Simulation summary

AuRhCo in P4/nmm, tetragonal / MACE-MPA-0 (machine-learned potential) / bulk modulus 168 GPa